Calculations on a surface Pd atom (bonded to 9 Pd, and to S of the adsorbate; 0.1 Å above the adsorbate-free surface's top heavy atom; one of 2 alike) beside intact adsorbed EtSH on clean Pd(111) (coverage 0.95 per nm²) with r2SCAN on r2SCAN+rVV10 geometries yield a Bader charge of Pd (ground state) of 0.02 e, a Bader charge of Pd (with the core hole, counting its charge) of 0.21 e and a range of the initial-state Pd 3d5/2 shifts over the like atoms (highest less lowest) of 0.21 eV.

Calculations on Pd migration by the vacancy mechanism in NbB2 (P6/mmm) (on Nb's site, paired with a vacancy of Nb) with r2SCAN yield a Bader charge of Pd (at the transition state) of -0.23 e, a magnetic moment of Pd (at the transition state) of 0 μB, a relaxation volume (at the transition state) of 4.1 Å³, a shortest Pd-B distance (at the transition state) of 2.15 Å and a shortest Pd-Nb distance (at the transition state) of 2.66 Å.